Computed values

compound; space group; case; method; result
Nb2GaC MAX phase; -; uniaxial strain ∥ [11-20]: +1.6%; PET-OMat-S (machine-learned potential); "E(ε) − E(0) 2.470 meV/atom; uniaxial stress (tension positive) 3.336 GPa"
anatase (TiO2); -; strained +3.38% in shear between [001] and [100]; GFN1-xTB (tight binding); "E(ε) − E(0) 1.496 meV/atom; stress in shear 1.488 GPa"
BaSrPdAg3Ga4; #24; uniaxial strain ∥ [001]: +1.5%; PET-MAD-S 1.6 (machine-learned potential); "E(ε) − E(0) 0.687 meV/atom; uniaxial stress (tension positive) 0.620 GPa"
intermetallic PdAg2Cu3Sn6; #156; uniaxial strain ∥ [0001]: -1%; PET-OMAD-S (machine-learned potential); "E(ε) − E(0) 0.567 meV/atom; uniaxial stress (tension positive) -0.958 GPa"